DFT results

Within DD-r2SCAN, an Y dopant on a Hf site in tetragonal HfSiO4 in I4_1/amd (charge-state-specific ground-state geometry) (remark: not checked against measurements) is found to have a relaxation volume in charge state -1 with the Fermi level at the valence band maximum of 9.0 Å3, a relaxation volume in charge state -1 with the Fermi level at the conduction band minimum of 5.1 Å3, a ∂E^f/∂ε_biax, (001) plane, tensile ε > 0, q = -1, EF = VBM of -189 meV/% and a rate of change of formation energy with axial tensile strain, stress applied along [100] only, charge -1, electron chemical potential at the valence band maximum of -90 meV/%.

Within HSE06-D3(BJ)//r2SCAN+rVV10 with a CCSD(T) cluster correction, the etch step (*Si)(*SiH)SiCl2 + HCl(g) → (*SiH)SiCl3 + *SiH (HCl breaking the Si-Si back bond; once the site has reacted with 1 HCl) on Si(110) surface with each topmost Si atom bonded to one H atom (1.25 nm² supercell) (remark: r2SCAN+rVV10 missed its lab check on barriers) is found to have a barrier height ΔE‡ above the adsorbed pre-reaction complex of 2.01 eV, a saddle-point energy relative to the separated-reactant asymptote of 1.79 eV and a reverse barrier height of 3.72 eV.

the reaction Rh(EtCp)* + O* → Rh* + cyclo[C(CH2CH3)(O)CHCHCHCH]* on Rh(111) was studied in optB88-vdW//rev-vdW-DF2 (remark: this method puts whole depositions too far uphill), where its ΔEr (each adsorbed species calculated separately) equals 1.25 eV.

Within rev-vdW-DF2, CH3CCH adsorbed on Ru(10-11) (remark: this method missed its lab check) is found to have an adsorption energy (negative values indicate binding) of -3.31 eV and a formation energy with CH4(g) and H2(g) as reference states of 1.52 eV.

the formation of TiCl3* and CH4* from Ti(CH3)Cl3* and H* on the Si-terminated (021) surface of C49-TiSi2 (lattice constants a < c < b) was studied in optB88-vdW//rev-vdW-DF2 (remark: the same calculation in rev-vdW-DF2 missed its lab check; a lower minimum lies just before the saddle; DFT didn't follow the whole path), where its activation energy relative to the separately adsorbed reactants equals 0.41 eV.

V2B3 in Cmcm was studied in LAK (remark: not checked against measurements), where its ballistic conductance per unit area across the (001) plane equals 0.862 ×10¹⁵ S/m², its ballistic conductance per unit area across the (100) plane equals 0.751 ×10¹⁵ S/m², its ballistic conductance per unit area across the (010) plane equals 0.618 ×10¹⁵ S/m², its ballistic conductance per unit area across the (110) plane equals 0.748 ×10¹⁵ S/m², its ballistic conductance per unit area across the (101) plane equals 0.769 ×10¹⁵ S/m² and its ballistic conductance per unit area across the (011) plane equals 0.858 ×10¹⁵ S/m².

Within HSE06, a complex of an O vacancy and a Ge dopant on an Al site in sapphire (Al2O3) (charge -2, spin 1/2, about C1 symmetry, nucleus: Al with 5 O at 1.84 to 2.03 Å, 2.68 Å from the atom with the most spin) is found to have a quadrupole coupling constant CQ(²⁷Al) of -4.78 MHz, a quadrupole asymmetry parameter of 0.65, a net unpaired spin inside the atomic Voronoi polyhedron of 0.057 electrons, an integrated s spin density inside the atomic PAW sphere of 0.007 electrons, a p contribution to the site's PAW-sphere spin magnetisation of 0.011 electrons and a Nd↑ − Nd↓ in the atom's PAW sphere of 0.005 electrons.

Ge-Si bond oxidation in an aqueous medium with HO2⁻ as the oxidant (SiGe represented by a Ge(SiH3)(OH)2-SiH3 cluster) (multistep oxidation in 1 M etchant with 4 extra explicit solvent waters) was studied in r2SCAN-D4/SMD//B3LYP-D4 (remark: this method missed its lab check; the change with temperature is unreliable; ωB97M-V's barriers for Ge and SiGe are far above those from measured etch rates), where its decadic logarithm of the Eyring–Polanyi rate per bond in s⁻¹ at 80 °C with etchant at 1 mol dm⁻³ equals 8.7.

Within PBEsol, the band of the Hf-O stretch of OH bonded to Hf (the higher in wavenumber of 2 such; one mode per cell) at the reacting site after the step Hf-O-H* + SiCl4 → Hf-O-SiCl3* + HCl (earlier: HfCl4 binds at O-H and loses Cl as HCl, then H2O replaces the grafted group's Cl with OH, releasing HCl (three times)) on α-cristobalite SiO2(101) with 4.9 single silanols per nm² (1.6 nm² cell) (remark: not checked against measurements; a dipole slope is far from the other methods'; the product may have lower forms) is found to have an absolute IR intensity A per cell (E-field perpendicular to the surface) of 3.2 km/mol.

La2Zn5Pb in Cmcm (r2SCAN structure, axes a < c < b) was studied in HSE06, where its ballistic conductance per unit area across the (111) plane equals 0.345 ×10¹⁵ S/m².

Within optB86b-vdW, an antiparallel bilayer of SnSe2 sliding from AbC AcB to AbC BaC stacking (under a vertical pressure of 8 GPa, sites lettered from the bottom, anions in capitals) (remark: not checked against measurements) is found to have a lattice parameter fixed to that of the isolated monolayer of 3.831 Å, a change in the potential step ΔV = V(vacuum above) − V(vacuum below) of -144.9 mV, a switchable 2D polarization (half the absolute change in out-of-plane dipole moment per unit area) of 0.642 pC/m, a 2D elastic stiffness c11 (single layer) of 62.9 N/m and a 2D elastic stiffness c12 (single layer) of 15.0 N/m.

Within r2SCAN, an O atom (bonded to 1 In and 2 Ga; to 2 In and 2 Ga without the defect; 3.25 Å from the defect) at an O vacancy (charge +2; the missing O was bonded to 1 In, 1 Ga and 2 Zn; nearest metals Zn at 1.8 Å, Zn at 1.8 Å, Ga at 2.7 Å, In at 3.0 Å and Zn at 3.0 Å) in amorphous InGaZnO4 generated with a cooling rate of 3 K/ps (remark: not checked against measurements; a learned potential made the glass; includes a lasting rearrangement of the glass; without the cell's charged background, about 0.2 eV higher per unit of positive charge; with the core hole its sign may differ) is found to have an initial-state O 1s binding energy relative to the average for oxygen in the defect-free film of 0.21 eV and a defect-induced initial-state shift in the O 1s binding energy of the same atom of -0.11 eV.

Within optB88-vdW//rev-vdW-DF2, the elementary step SiH3Cl* + * → SiH3* + Cl* on tetragonal WSi2(112) with Si termination (remark: not checked against measurements) is found to have a ΔEr (each adsorbed species calculated separately) of -1.26 eV.

the short-circuited NbN(111)/wz-ZnO(0001)/NbN(111) heterostructure with each electrode terminated by its Nb plane (t = 8 cation layers, B1 NbN strain-matched to the film, single-domain state) was studied in LDA on r2SCAN+rVV10 geometries (remark: the same calculation in HSE06 missed its lab check; an interface reacted; carriers spilled into the film in r2SCAN+rVV10, so barriers and fields reflect a pinned band edge, not the interface), where its n-type Schottky barrier with polarisation pointing away from the interface equals -1.02 eV, its n-type SBH (polarization into the interface) equals -0.31 eV, its Schottky barrier for holes ΦBp (P away from the contact) equals 1.78 eV and its depth of the valence-band maximum below the electrode Fermi level (P toward the interface) equals 1.06 eV.

Within r2SCAN, Pmmn Cu3Al(100) under a thin melt-quenched Al2O3 layer (layer of 49 atoms per nm², mean of 2 samples, 92 Å² surface cell, with the a axis shorter than b) (remark: not checked against measurements; a learned potential made the layer) is found to have a fraction of reflected electrons with conserved in-plane wavevector of 0.43 and an interband share of electron reflection of 0.56.

Within r2SCAN ΔSCF, a complex of H at an interstitial site and an Al dopant on a Si site in β-Si3N4 in P6_3/m (charge 0, atom: N with 2 Si at 1.69 Å and 1 Al at 1.80 Å, 1.8 Å from the defect) (remark: such values missed their lab check) is found to have a N 1s XPS chemical shift vs. the equivalent site in the defect-free crystal of -0.80 eV, a N 1s core-level shift with respect to the site-averaged pristine bulk value of -0.70 eV, an initial-state component of the nitrogen 1s XPS chemical shift, referenced to the same crystallographic site in the defect-free host of -0.85 eV and a final-state term of the N 1s CLS (referenced to the equivalent site in the defect-free bulk) of 0.05 eV.

polar orthorhombic (Pca21) Hf0.5Zr0.5O2 with Gd on 6.25% of the cation sites and compensating vacancies on 1.56% of the O sites ((111) layer strained biaxially by +1%, random alloy modelled by a single Hf15Zr15Gd2O63 SQS, no domain walls, long axis as 1 and polarization direction as 3, fluorite taken as the nonpolar reference) was studied in r2SCAN (remark: not checked against measurements), where its piezoelectric tensor component e33 equals -1.25 C/m2, its piezoelectric tensor component e31 equals -2.02 C/m2, its piezoelectric tensor component e32 equals -1.71 C/m2, its piezoelectric tensor component e15 equals -0.33 C/m2 and its piezoelectric tensor component e24 equals 0.64 C/m2.

AlHMe2 adsorbed on fluorinated monoclinic HfO2(-111), with 18.3 F per nm² (adsorbed without dissociation, 0.76/nm²) was studied in r2SCAN+rVV10 (remark: the surface is metastable, as it has a lower form; at best metastable, as a reacted form is lower in r2SCAN+rVV10; a bond of the surface opens), where its adsorption-induced deformation energy of the surface equals 0.85 eV, its distortion energy of the adsorbate, E_dist,ads equals 0.51 eV, its interaction energy of adsorbate and substrate frozen in their adsorbed geometries equals -3.14 eV and its nonlocal vdW term of the adsorption energy equals -0.33 eV.

Within r2SCAN-D4//ωB97X-D3(BJ), the gas-phase dissociative ionization e⁻ + HfCp2Cl2 → HfCp2Cl + Cl⁺ + 2 e⁻ (remark: not checked against measurements) is found to have a minimum energy thermochemically required for the reaction at 0 K of 17.63 eV.

An O atom (bonded to 2 In, 1 Ga and 1 Zn at 2.00 to 2.33 Å) in non-crystalline In–Ga–Zn oxide with [In]:[Ga]:[Zn] = 10:1:1 (defect-free, melt-quenched sample 1) was studied in HSE06 on r2SCAN geometries (remark: such values missed their lab check; a learned potential made the glass), where its C_Q (e²qQ/h) of ¹⁷O equals 4.46 MHz.

gaseous Ge(allyl)Cl3 (name: (allyl)trichlorogermane) was studied in r2SCAN-D4//ωB97X-D3(BJ) (remark: not checked against measurements), where its vertical ionization energy equals 9.51 eV, its adiabatic ionisation potential (AIP) equals 9.02 eV, its adiabatic electron affinity Eea equals 1.52 eV and its vertical electron detachment energy of the anion equals 3.14 eV.

An O atom (bonded to 3 Ga; 3.62 Å from the defect) at interstitial H (charge +1; as a hydroxyl; nearest metals In at 2.4 Å, Ga at 2.5 Å, Ga at 2.6 Å, Ga at 2.8 Å and Ga at 3.0 Å) in amorphous In-Ga-Zn oxide (In:Ga:Zn = 1:4:1) was studied in LAK on r2SCAN geometries (remark: such values missed their lab check; a learned potential made the glass), where its C_Q (e²qQ/h) of ¹⁷O equals 4.96 MHz.

a single Ru adatom at an A step (with a square microfacet) of Pt(111) was studied in PBEsol (remark: the adatom is metastable, as it's lower once it enters or rearranges the surface), where its d(Pt)_min at the bottom of the step equals 2.51 Å, its q_Bader at the step foot equals 0.45 e and its absolute value of the Hirshfeld magnetic moment at the step's foot equals 1.80 μB.

Within one-shot HSE06 on r2SCAN+rVV10 orbitals and geometries, a free-standing (001) film of 6 cation layers cut from polar orthorhombic (Pca21) Hf0.5Zr0.5O2 (polar axis c, Hf and Zr in alternate planes, 1×2 cell, with 2 × (OH⁻ added on the positive face and H⁺ added on the negative face), doped with 1 Sr for Hf and 1 O vacancy per 53 Å² cell, dopants in the outermost cation layer at the polarization's negative face) (remark: the same calculation in r2SCAN+rVV10 missed its lab check; the doped film is only metastable with the dopants in the middle) is found to have a segregation energy from the film's middle (negative if favorable) of -1.391 eV per Sr.

F on C's site in 4H-SiC in P63mc (4H polytype, charge -1, on the C site with 4 Si at 1.88 to 1.90 Å) was studied in r2SCAN (remark: such values missed their lab check), where its C 1s EB(defective) − EB(pristine) in the initial-state picture for an atom 3.3 Å from the defect centre equals -0.37 eV, its initial-state contribution to the C 1s XPS binding-energy shift from the pristine crystal, averaged over 2 atoms 5.1 Å from the defect centre equals -0.43 eV and its C 1s EB(defective) − EB(pristine) in the initial-state picture for an atom 5.5 Å from the defect centre equals -0.45 eV.

the reaction RuH2* → RuH* + H* on Al-terminated RuAl(100) was studied in r2SCAN+rVV10//rev-vdW-DF2 (remark: the same calculation in rev-vdW-DF2 missed its lab check), where its intrinsic activation energy of the surface step, from the adsorbed reactant equals 1.10 eV.

wurtzite AlN with Ca on 8.33% of the cation sites and O on 8.33% of the anion sites (stress-free, one quasi-random Al44Ca4N44O4 cell) was studied in r2SCAN+rVV10, where its static k value perpendicular to the c-axis at fixed strain equals 7.97 and its static dielectric constant along c at fixed strain equals 9.75.

the reactant complex of the gas-phase reaction WCl5 + Si(NH2)4 → W(NHSi(NH2)3)Cl4 + HCl (doublet; second reactant: a molecular model of an amino group; surface modeled: silicon nitride) was studied in ωB97X-D3(BJ), where its S_rel (298 K, 1 bar, separated reactants as zero) equals -171.2 J/(mol K), its Hirshfeld fragment charge (first reactant) equals -0.22 e and its excess of spin-up over spin-down electrons on the first reactant's atoms equals 0.98.

One Ne atom in non-crystalline SiCN hydrogenated to 21 at.% H (cell formula Si46N32C26H28) (at the bottleneck of one simulation cell, in a ring of 6 Si, 3 C and 3 N atoms, centered 0.69 Å from the nearest atom of the unperturbed glass, shortest contact Ne–H 2.15 Å) was studied in PBE0-D3(BJ) on r2SCAN+rVV10 geometries (remark: not checked against measurements; the glass is a bond-switching model; bonds of the glass change), where its ETS − E_gas for permeation (TS: highest point of the easiest path through the glass, gas: free-gas reference state) equals 1.71 eV.

the aqueous equilibrium [TaO(OH)3(H2O)2] + C2H4O3 ⇌ [Ta(C2H2O3)(OH)3(H2O)] + 2 H2O (ligand, in any protonation state: glycolate) was studied in PBE0-D3(BJ)/SMD//B3LYP-D4 with no outer waters (remark: not checked against measurements, and ωB97M-V/SMD's mean absolute error on binding constants is 8.1 log units), where its log10 equilibrium constant (25 °C) equals 10.5.

Within PBE0-D3(BJ)/SMD//B3LYP-D4, the hafnium silicate model compound Si(OH)3-OHf(OH)3 undergoing Si–O cleavage by HF in aqueous medium (associative attack at 1 molar etchant, with 3 more water molecules included explicitly) (remark: this method missed its lab check; includes the metal's uptake of water; the metal may hold too few waters; forms with a further bridge, which can be much lower, were left out) is found to have a Gibbs energy ΔG of the post-reactive complex relative to the reactants at infinite separation (25 °C) of -23.7 kJ/mol.

Within CCSD(T)//PBE0-D3(BJ), the gas-phase reaction RhCp(CO)(CNMe) → RhCp(CNMe) + CO (CNMe: methyl isocyanide) (remark: not checked against measurements; a ground state's spin is unsure) is found to have a bond-breaking enthalpy at 298 K of 243.0 kJ/mol.